Calculations on an N atom (bonded to 2 C and Zr, and to Ti of the surface; N-C 1.46 Å, N-Zr 2.20 Å, N-surface Ti 2.27 Å) of intact adsorbed ZrCp(NMe2)3 on bare TiN(100) (coverage 0.86 per nm²) with PBEsol ΔSCF on r2SCAN+rVV10 geometries (remark: not checked against measurements) yield a core-level N 1s binding-energy shift (relative to N bonded to 2 C and Zr in gaseous ZrCp(NMe2)3, a mean over 3 such atoms, after adding the adsorbate-free surface's work function) of -0.73 eV.
With PBEsol ΔSCF on HSE06 geometries, we obtain for an N atom (bonded to 1 Si at 1.74 Å, 1 Al at 2.00 Å and 2 Ga at 2.02 to 2.05 Å; bonded to the added Si; 1.3 Å into the Al0.25Ga0.75N from the interface at the metal face (0001) of Al0.25Ga0.75N) at a Ga dangling bond (backed by three N) with Si in place of the Ga (charge +2; 1.6 Å into the Al0.25Ga0.75N from the interface at the metal face (0001) of Al0.25Ga0.75N) in a stack of SiO<sub>2</sub> on polar-face Al<sub>0.25</sub>Ga<sub>0.75</sub>N (remark: atoms' shifts narrowly missed their lab check; one small model of the interface) a core-level N 1s binding-energy shift (relative to the mean line inside the Al0.25Ga0.75N without the defect) of 1.34 eV, an initial-state part of the N 1s shift (relative to the mean line inside the Al0.25Ga0.75N without the defect) of 1.17 eV and a final-state (screening) part of the N 1s shift (relative to the mean line inside the Al0.25Ga0.75N without the defect) of 0.17 eV.
With HSE06 ΔSCF on r2SCAN+rVV10 geometries, we obtain for an N atom (in a molecule with no bond to the surface; bonded to 2 C and W; one of 2 alike) of intact adsorbed W(NtBu)2(NMe2)2 on β-Si<sub>3</sub>N<sub>4</sub>(0001) (6.0 NH<sub>2</sub>/nm², 6.0 NH/nm²) (surface concentration Γ = 0.67 nm⁻²) (remark: not checked against measurements) a core-level N 1s binding-energy shift (relative to N bonded to 2 C and W in gaseous W(NtBu)2(NMe2)2) of -0.74 eV.
Calculations on C on B's site next to Si on B's site in BN (space group F-43m) (charge 0, atom: N with 1 C at 1.53 Å, 2 B at 1.53 Å and 1 Si at 1.70 Å, 1.5 Å from the defect) with r2SCAN ΔSCF (remark: such values missed their lab check) yield a core-level N 1s binding-energy shift (relative to the perfect crystal) of 0.37 eV, an initial-state part of the N 1s shift (relative to the perfect crystal) of 0.61 eV and a final-state (screening) part of the N 1s shift (relative to the perfect crystal) of -0.24 eV.
With r2SCAN ΔSCF on r2SCAN+rVV10 geometries, we obtain for an N atom (in H3N2; bonded to 2 H and N, and to Ni of the surface) of the adsorbed product of the step N2H4 → NHNH2* + H* (N2H4 dissociates at a bond to H) on bare Ni(111) surface (surface concentration Γ = 1.20 nm⁻²) (remark: not checked against measurements; the product may have lower forms) a core-level N 1s binding-energy shift (relative to N bonded to 2 H and N in gaseous N2H4, after adding the adsorbate-free surface's work function) of -0.67 eV, an initial-state part of the N 1s shift (relative to N bonded to 2 H and N in gaseous N2H4, after adding the adsorbate-free surface's work function) of 2.89 eV and a final-state (screening) part of the N 1s shift (relative to N bonded to 2 H and N in gaseous N2H4, after adding the adsorbate-free surface's work function) of -3.56 eV.
Calculations on Al on Ga's site next to Li on Ga's site in wurtzite GaN (space group P63mc) (charge -2, atom: N with 1 Al at 1.82 Å, 2 Ga at 1.88 to 1.89 Å and 1 Li at 2.05 Å, 1.8 Å from the defect) with PBEsol ΔSCF on r2SCAN geometries (remark: such values missed their lab check) yield a core-level N 1s binding-energy shift (relative to the perfect crystal) of -1.88 eV.
Calculations on an N atom (in C6H16HfN2; bonded to 2 C and Hf; one of 2 alike) of the adsorbed product of the step O-H* + O-Hf(NEtMe)3* → (O)2Hf(NEtMe)2* + HNEtMe (earlier: Hf(NEtMe)4 binds at O-H and loses NEtMe as HNEtMe) on a-Ta<sub>2</sub>O<sub>5</sub> (4.7 OH/nm²) (surface concentration Γ = 0.79 nm⁻²) with HSE06 ΔSCF on r2SCAN+rVV10 geometries (remark: not checked against measurements; one small patch, and a learned potential made the glass; the surface is metastable, as it has a lower form; the product may have lower forms) yield a core-level N 1s binding-energy shift (relative to N bonded to 2 C and Hf in gaseous Hf(NEtMe)4) of -0.35 eV.
With r2SCAN ΔSCF on r2SCAN+rVV10 geometries, we obtain for an N atom (in a molecule with no bond to the surface; bonded to 3 H; accepting an H bond from O, donating an H bond to O) of intact adsorbed NH3 on Si(100)-2×1 surface saturated with H–Si–Si–OH dimers, all oriented the same way within a row (surface concentration Γ = 0.85 nm⁻²) (remark: not checked against measurements; the surface is metastable, as it has a lower form) a core-level N 1s binding-energy shift (relative to N bonded to 3 H in gaseous NH3) of -1.33 eV, an initial-state part of the N 1s shift (relative to N bonded to 3 H in gaseous NH3) of 0.73 eV and a final-state (screening) part of the N 1s shift (relative to N bonded to 3 H in gaseous NH3) of -2.06 eV.
With PBEsol ΔSCF on r2SCAN+rVV10 geometries, we obtain for an N atom (bonded to 2 C and Sn; one of 2 alike) of intact adsorbed Sn(NMe2)4 on adsorbate-free Ge(100) with buckled Ge-Ge dimers in a p(2×2) arrangement (surface concentration Γ = 0.78 nm⁻²) (remark: not checked against measurements; at best metastable, as a reacted form is lower; less sure, as electrons probably drifted into a level that the hole pulls down) a core-level N 1s binding-energy shift (relative to N bonded to 2 C and Sn in gaseous Sn(NMe2)4) of -0.22 eV.
With PBEsol ΔSCF on r2SCAN+rVV10 geometries, we obtain for an N atom (in NH2; bonded to 2 H, and to 2 Cu of the surface; one of 2 alike) of the adsorbed product of the step N2H4 → NH2* + NH2* (N2H4 dissociates at its N-N bond) on bare Cu(110) surface (surface concentration Γ = 0.93 nm⁻²) (remark: not checked against measurements; the product may have lower forms) a core-level N 1s binding-energy shift (relative to N bonded to 2 H and N in gaseous N2H4, after adding the adsorbate-free surface's work function) of -3.65 eV.
Calculations on an N atom (bonded to 4 Ga at 1.92 to 1.97 Å; 3.2 Å from the defect's centre; 3.5 Å into the GaN from the interface at the N face (000-1) of GaN) at an N vacancy (charge -1; 3.6 Å into the GaN from the interface at the N face (000-1) of GaN) in a stack of pseudomorphic Al<sub>0.25</sub>Ga<sub>0.75</sub>N/GaN(0001) with r2SCAN ΔSCF on HSE06 geometries (remark: atoms' shifts narrowly missed their lab check; one small model of the interface; the alloy is an ordered stand-in) yield a core-level N 1s binding-energy shift (relative to the same atom without the defect) of -0.60 eV.
Calculations on an N atom (in C2H5N; bonded to 2 C, and to 2 Co of the surface) of the adsorbed product of the step NMe2* → MeN=CH2* + H* (earlier: NMe2 is adsorbed alone) on bare Co(0001) surface (surface concentration Γ = 1.19 nm⁻²) with RPBE ΔSCF on r2SCAN+rVV10 geometries (remark: not checked against measurements; the product may have lower forms) yield a core-level N 1s binding-energy shift (relative to N bonded to H and 2 C in gaseous HNMe2, after adding the adsorbate-free surface's work function) of -1.67 eV.
With r2SCAN ΔSCF on r2SCAN+rVV10 geometries, we obtain for an N atom (bonded to 2 C and Ta; one of 3 alike) of intact adsorbed Ta(NMe2)5 on surface of dried amorphous SiO<sub>2</sub>, with exposed Si atoms under strain and 1.4 free OH per square nanometre (surface concentration Γ = 0.69 nm⁻²) (remark: not checked against measurements; one small patch, and a learned potential made the glass; the surface is metastable, as it has a lower form; at best metastable, as a reacted form is lower) a core-level N 1s binding-energy shift (relative to N bonded to 2 C and Ta in gaseous Ta(NMe2)5, a mean over 5 such atoms) of 1.49 eV, an initial-state part of the N 1s shift (relative to N bonded to 2 C and Ta in gaseous Ta(NMe2)5, a mean over 5 such atoms) of 2.18 eV and a final-state (screening) part of the N 1s shift (relative to N bonded to 2 C and Ta in gaseous Ta(NMe2)5, a mean over 5 such atoms) of -0.69 eV.
Calculations on an N atom (bonded to 2 C and Hf, and to Ti of the surface) of intact adsorbed HfCp(NMe2)3 on hydroxylated anatase TiO2(001), with 4.7 terminal OH per nm² (coverage 0.78 per nm²) with HSE06 ΔSCF on r2SCAN+rVV10 geometries (remark: not checked against measurements; the real surface's full reconstruction is left out; at best metastable, as a reacted form is lower) yield a core-level N 1s binding-energy shift (relative to N bonded to 2 C and Hf in gaseous HfCp(NMe2)3, a mean over 3 such atoms) of 1.06 eV.
Calculations on an N atom (bonded to 2 H and N, and to Hf of the surface; donating an H bond to F; one of 2 alike) of intact adsorbed N2H4 on surface-fluorinated monoclinic HfO<sub>2</sub>(001) bearing 7.6 bridging fluorine atoms per square nanometer (surface concentration Γ = 0.95 nm⁻²) with r2SCAN ΔSCF on r2SCAN+rVV10 geometries (remark: not checked against measurements; one of several forms of this termination; the surface is metastable, as it has a lower form) yield a core-level N 1s binding-energy shift (relative to N bonded to 2 H and N in gaseous N2H4) of 1.16 eV, an initial-state part of the N 1s shift (relative to N bonded to 2 H and N in gaseous N2H4) of 2.96 eV and a final-state (screening) part of the N 1s shift (relative to N bonded to 2 H and N in gaseous N2H4) of -1.80 eV.
Calculations on an N atom (in H8NSi3; bonded to 3 Si) of reacted trisilylamine (split into H8NSi3 (on Cu and O) and H (on Cu)) on bare Cu2O(111) (coverage 0.81 per nm²) with r2SCAN ΔSCF on r2SCAN+rVV10 geometries (remark: not checked against measurements; another termination may be more stable; the surface is metastable, as it has a lower form; other products may be lower) yield a core-level N 1s binding-energy shift (relative to N bonded to 3 Si in gaseous SiH3(NSi2H6)) of -0.63 eV, an initial-state part of the N 1s shift (relative to N bonded to 3 Si in gaseous SiH3(NSi2H6)) of 1.12 eV and a final-state (screening) part of the N 1s shift (relative to N bonded to 3 Si in gaseous SiH3(NSi2H6)) of -1.75 eV.
Calculations on an N atom (bonded to 2 C and Ta, and to Ni of the surface) of intact adsorbed Ta(NtBu)(NEt2)3 on clean (010)-oriented NiSi surface (Pnma convention, b shorter than a and c) (surface concentration Γ = 0.44 nm⁻²) with r2SCAN ΔSCF on r2SCAN+rVV10 geometries (remark: not checked against measurements; the thin slab distorts; the surface is metastable, as it has a lower form) yield a core-level N 1s binding-energy shift (relative to N bonded to 2 C and Ta in gaseous Ta(NtBu)(NEt2)3, after adding the adsorbate-free surface's work function) of 0.38 eV, an initial-state part of the N 1s shift (relative to N bonded to 2 C and Ta in gaseous Ta(NtBu)(NEt2)3, after adding the adsorbate-free surface's work function) of 2.31 eV and a final-state (screening) part of the N 1s shift (relative to N bonded to 2 C and Ta in gaseous Ta(NtBu)(NEt2)3, after adding the adsorbate-free surface's work function) of -1.93 eV.
Calculations on an N atom (in C8H21N2Si; bonded to H, C and Si, and to Mo of the surface; one of 2 alike) of reacted SiH2(NHtBu)2 (split into C8H21N2Si (on Mo) and H (on Mo)) on bare Mo(110) surface (surface concentration Γ = 0.65 nm⁻²) with r2SCAN ΔSCF on r2SCAN+rVV10 geometries (remark: not checked against measurements; other products may be lower) yield a core-level N 1s binding-energy shift (relative to N bonded to H, C and Si in gaseous SiH2(NHtBu)2, after adding the adsorbate-free surface's work function) of -0.32 eV, an initial-state part of the N 1s shift (relative to N bonded to H, C and Si in gaseous SiH2(NHtBu)2, after adding the adsorbate-free surface's work function) of 2.34 eV and a final-state (screening) part of the N 1s shift (relative to N bonded to H, C and Si in gaseous SiH2(NHtBu)2, after adding the adsorbate-free surface's work function) of -2.66 eV.
Calculations on an N atom (bonded to 1 H at 1.03 Å, 2 Si at 1.90 to 1.91 Å and 1 Ga at 2.12 Å; 4.0 Å from the defect's centre; 1.4 Å into the amorphous Si3N4 from the interface at the metal face (0001) of Al0.25Ga0.75N) at a Ga dangling bond (backed by three N) (charge +1; 1.1 Å into the Al0.25Ga0.75N from the interface at the metal face (0001) of Al0.25Ga0.75N) in a stack of Si<sub>3</sub>N<sub>4</sub> on polar-face Al<sub>0.25</sub>Ga<sub>0.75</sub>N with r2SCAN ΔSCF on HSE06 geometries (remark: atoms' shifts narrowly missed their lab check; one small model of the interface; includes this model's interface dipole) yield a core-level N 1s binding-energy shift (relative to the mean line inside the Al0.25Ga0.75N without the defect) of 2.15 eV.
Calculations on an N atom (in Cl3H2NTa; bonded to 2 H and Ta; accepting an H bond from N) of the adsorbed product of the step N-TaCl4* + NH2 → N-TaCl3(NH2)* + Cl (earlier: TaCl5 binds at N-H and loses Cl as HCl) on θ-TaN(0001), with a full layer of NH in the places of the next N (coverage 1.12 per nm²) with r2SCAN ΔSCF on r2SCAN+rVV10 geometries (remark: not checked against measurements; an idealized termination; the slab is probably too thin, so it may be 0.4 eV off; the product may have lower forms) yield a core-level N 1s binding-energy shift (relative to N bonded to 3 H in gaseous NH3, after adding the adsorbate-free surface's work function) of -4.64 eV, an initial-state part of the N 1s shift (relative to N bonded to 3 H in gaseous NH3, after adding the adsorbate-free surface's work function) of -0.93 eV and a final-state (screening) part of the N 1s shift (relative to N bonded to 3 H in gaseous NH3, after adding the adsorbate-free surface's work function) of -3.71 eV.
Calculations on an N atom (bonded to 2 Al at 1.89 to 2.15 Å and 2 Ga at 1.94 to 1.96 Å; 3.2 Å from the defect's centre; 0.8 Å into the Al0.25Ga0.75N from the interface at the N face (000-1) of Al0.25Ga0.75N) at an N dangling bond (backed by three Al) (charge 0; spin moment 1 μB; 1.3 Å into the Al0.25Ga0.75N from the interface at the N face (000-1) of Al0.25Ga0.75N) in a stack of (0001) Al<sub>0.25</sub>Ga<sub>0.75</sub>N capped with Al<sub>2</sub>O<sub>3</sub> with r2SCAN ΔSCF on HSE06 geometries (remark: atoms' shifts narrowly missed their lab check; one small model of the interface; the glass has partly ordered; the mean of any spin-split line) yield a core-level N 1s binding-energy shift (relative to the same atom without the defect) of 0.00 eV.
With r2SCAN ΔSCF on r2SCAN+rVV10 geometries, we obtain for an N atom (bonded to C and W, and to Ir of the surface) of intact adsorbed W(NtBu)2(NMe2)2 on bare Ir(111) surface (surface concentration Γ = 0.63 nm⁻²) (remark: not checked against measurements) a core-level N 1s binding-energy shift (relative to N bonded to C and W in gaseous W(NtBu)2(NMe2)2, after adding the adsorbate-free surface's work function) of 0.94 eV, an initial-state part of the N 1s shift (relative to N bonded to C and W in gaseous W(NtBu)2(NMe2)2, after adding the adsorbate-free surface's work function) of 3.17 eV and a final-state (screening) part of the N 1s shift (relative to N bonded to C and W in gaseous W(NtBu)2(NMe2)2, after adding the adsorbate-free surface's work function) of -2.23 eV.
Calculations on an N atom (in a molecule with no bond to the surface; bonded to 2 C and Ta; N-C 1.45 Å, N-Ta 1.97 Å) of intact adsorbed Ta(NMe2)5 on bare NiAl(110) (coverage 1.08 per nm²) with PBEsol ΔSCF on r2SCAN+rVV10 geometries (remark: not checked against measurements; the hole is probably overscreened in this small cell; a charge-transfer final state, so the main line may lie higher) yield a core-level N 1s binding-energy shift (relative to N bonded to 2 C and Ta in gaseous Ta(NMe2)5, 1.45, 1.45 and 1.98 Å from its heavy neighbours, after adding the adsorbate-free surface's work function) of 0.23 eV.
With r2SCAN ΔSCF on r2SCAN+rVV10 geometries, we obtain for an N atom (bonded to 3 Si, and to Zn of the surface) of intact adsorbed trisilylamine on hydroxylated wurtzite ZnO(0001), with 5.6 bridging OH per nm² (coverage 0.92 per nm²) (remark: not checked against measurements; the slab has an unscreened polarization field; at best metastable, as a reacted form is lower; a bond of the surface opens) a core-level N 1s binding-energy shift (relative to N bonded to 3 Si in gaseous SiH3(NSi2H6)) of -2.78 eV, an initial-state part of the N 1s shift (relative to N bonded to 3 Si in gaseous SiH3(NSi2H6)) of -1.15 eV and a final-state (screening) part of the N 1s shift (relative to N bonded to 3 Si in gaseous SiH3(NSi2H6)) of -1.63 eV.